β-N4Si3 in P6_3/m, Ir in an interstitial position (Ir_{i}), μ_tot(q = -2) = 1 μB, μ_tot(q = -3) = 0 μB, q = -2 in a metastable atomic configuration; hybrid DFT (HSE06) (remark: one charge is never the lowest (negative U); such values missed their lab check); structural relaxation energy of the q = -2 state from the atomic positions of the q = -3 state 0.99 eV; HR factor, q = -2, starting at the q = -3 geometry 31; effective phonon energy ħΩ in charge state -2, along the -2/-3 configuration coordinate 27 meV; structural relaxation energy of the q = -3 state from the atomic positions of the q = -2 state 1.31 eV; HR factor, q = -3, starting at the q = -2 geometry 37; effective phonon energy ħΩ in charge state -3, along the -2/-3 configuration coordinate 31 meV
baddeleyite-type HfO2, defect pair of a C atom occupying an O lattice site and H in an interstitial position (C_{O}–H_{i}), O site in a shell of 3 Hf, mean radius 2.08 Å, charge states +1 and 0 with net moments of 0 μB and 1 μB respectively; DFT (r2SCAN) (remark: it has rearranged away from the named sites; a lower electronic state was found; one charge is never the lowest (negative U); from an extrapolated curve; such values missed their lab check); structural relaxation energy of the q = 0 state from the atomic positions of the q = +1 state 3.32 eV
alpha-quartz O2Si, defect pair of a Ga atom occupying a Si lattice site and H in an interstitial position (Ga_{Si}–H_{i}), spin-polarized, total moment 1 μB at charge state +1 and 0 μB at charge state 0; DFT (r2SCAN) (remark: one charge would lose its carrier to a band; depends on the cell's size; from an extrapolated curve; such values missed their lab check); structural relaxation energy of the q = +1 state from the atomic positions of the q = 0 state 0.41 eV; HR factor, q = +1, starting at the q = 0 geometry 6.3
Si, defect pair of a Si vacancy and H in an interstitial position (v_{Si}–H_{i}), spin-polarized, total moment 0 μB at charge state +1 and 1 μB at charge state 0; HISS (remark: such values missed their lab check); structural relaxation energy of the q = +1 state from the atomic positions of the q = 0 state 0.19 eV; HR factor, q = +1, starting at the q = 0 geometry 14; effective phonon energy ħΩ in charge state +1, along the +1/0 configuration coordinate 14 meV; structural relaxation energy of the q = 0 state from the atomic positions of the q = +1 state 0.05 eV; HR factor, q = 0, starting at the q = +1 geometry 3.6; effective phonon energy ħΩ in charge state 0, along the +1/0 configuration coordinate 14 meV
GaN, antisite N on the Ga sublattice (N_{Ga}), spin-polarized, total moment 1 μB at charge state +1 and 0 μB at charge state 0; DFT (r2SCAN) (remark: such values missed their lab check); structural relaxation energy of the q = +1 state from the atomic positions of the q = 0 state 0.63 eV; HR factor, q = +1, starting at the q = 0 geometry 15; effective phonon energy ħΩ in charge state +1, along the +1/0 configuration coordinate 37 meV; structural relaxation energy of the q = 0 state from the atomic positions of the q = +1 state 0.56 eV; HR factor, q = 0, starting at the q = +1 geometry 15; effective phonon energy ħΩ in charge state 0, along the +1/0 configuration coordinate 31 meV